Compound & Symmetry & Case & Functional & Remark & Result \\
\hline
Pd6AuSb2 & C2/m & - & r²SCAN & - & closest atom–atom distance 2.691 Å \\
Sr$_2$RuCo$_3$Ge$_4$ (strontium ruthenium cobalt germanide) & C222 & Pb$_{\mathrm{Ge}}$ (next to 4 Co), site fraction 1/12 & HSE06 & - & density of states within about 0.4 eV of the Fermi energy 0.282 states/eV per atom \\
intermetallic CoPdNi$_2$ (11$\bar{2}$0) & R3m & 3.8 Å thin film & GGA-PBEsol & - & work function Φ 4.68 eV \\
Ni3CuAl2 & P4/mmm & (101) surface, 8.2 Å film & HSE06 & doubtful: it includes the strain energy of another functional's geometry & surface energy 2.20 J/m² \\
Si$_2$CGe & Pm & neutral Va$_{\mathrm{Si}}$ (site 8 of 8), 32-atom simulation cell & r²SCAN & - & density of states within about 0.4 eV of the Fermi energy 0.138 states/eV per atom \\
ScSbS3 & P21/m & - & r2SCAN+D3(BJ) & - & mean nearest-neighbour (NN) distance of antimony for a coordination number of 3 2.539 Å \\
Ca$_4$AuSnN$_2$ (calcium gold tin nitride) & Amm2 & (010) surface, 3.5 Å thin film & HSEsol & doubtful: the cells may differ in a second way, such as a distortion that only some of them made, so their differences needn't come from the stated change & work function Φ 2.78 eV \\
Ca$_9$Sn$_3$O$_2$ (calcium tin oxide) & P$\bar{3}$m1 & neutral Va$_{\mathrm{O}}$, supercell size: 28 atoms, reference: pure elements & GGA-PBEsol & - & ΔE$_f$ 6.63 eV \\
rock-salt SnTe & Fm-3m & (11-20) surface, 8.9 Å film & LDA & - & E$_{vac}$ − E$_{VBM}$ 4.60 eV \\
Ca$_5$P$_3$H & P6$_3$/mcm & neutral Va$_{\mathrm{Ca}}$ (5-fold site), supercell size: 36 atoms, reference: pure elements & HSE06 & doubtful: it includes the strain energy of another functional's geometry & ΔE$_f$ 4.12 eV \\
intermetallic Ru$_6$Co$_6$Cu$_3$Ni & Fmm2 & - & PET-OMat-S (machine-learned potential) & - & G$_H$ 85.22 GPa; Young's modulus (Voigt–Reuss–Hill average) 222.2 GPa; highest zone-center phonon frequency of the computed cell 275.9 cm^-1; ΔE$_{mix}$ vs. Pmm2 Ru$_3$Co$_3$Cu$_2$ and Pmm2 Ru$_3$Co$_3$Ni$_2$ 1.393 meV/atom; Hill-averaged Poisson ratio 0.303; longitudinal sound speed in the polycrystalline material 5.432 km/s \\
intermetallic Ti$_2$CrIr & P4/mmm & neutral Ti$_{\mathrm{Ir}}$, 32-atom simulation cell & GGA-PBEsol & doubtful: the average over energy may be far from the value at the Fermi level itself, and can even change the other way & density of states within about 0.4 eV of the Fermi energy 0.983 states/eV per atom \\